1. 4H-SiC, Si-on-C antisite defect next to a N-for-C substitution, 4H polytype, charge -1, Cs symmetry, atom: the defect's N, with 4 Si as neighbours: r2SCAN meta-GGA (remark: the structure may be metastable in r2SCAN; may depend on the cell's size and k-points) largest wavenumber from the one-atom partial Hessian (rest of the lattice frozen) 735 cm-1, Einstein-oscillator wavenumber ν̃_E for one atom vibrating along its second-stiffest axis in an otherwise rigid lattice 556 cm-1, ν̃_E (softest axis, all other atoms fixed) 387 cm-1
2. wurtzite AlN (P63mc), Ga-for-Al substitution next to a C-for-N substitution, charge -1, C3v symmetry, atom: the defect's C, with 3 Al and 1 Ga as neighbours: PBEsol at r2SCAN's lattice largest wavenumber from the one-atom partial Hessian (rest of the lattice frozen) 763 cm-1